{"compound": "L21 Ni₂CuSn", "method": "PBEsol+SOC", "density of states within about 0.2 eV of the Fermi level [states/eV per atom]": 0.573, "mean Fermi velocity [10⁵ m/s]": 5.959}
{"compound": "Fe4N", "space_group": "Pm-3m", "system": "+1% uniaxial strain along [001], other dimensions held", "method": "LDA (VWN)", "density of states within about 0.2 eV of the Fermi level [states/eV per atom]": 1.139, "spin polarisation near the Fermi level [%]": -26.59, "largest spin moment on one atom [μB]": 2.823, "expt.": "unstrained Fe4N (perovskite type, Pm-3m): ordered moment = 3 μB (for Fe, Fe(e) site)"}
{"compound": "Ge₂C₃", "space_group": "#160", "method": "r²SCAN", "density of states within about 0.2 eV of the Fermi level [states/eV per atom]": 0.151}
{"compound": "RuO2", "space_group": "P42/mnm", "method": "r²SCAN", "density of states within about 0.2 eV of the Fermi level [states/eV per atom]": 0.491}